Compound  Space group  Case  Functional  N(E) within ~0.4 eV of E_F [states/eV per atom]  Strain energy [meV per atom]  Uniaxial stress (tension positive) [GPa]
Na5LiSe6  P-62m  +1.6% uniaxial strain along [001], other dimensions held  PBEsol  0.280  0.801  0.710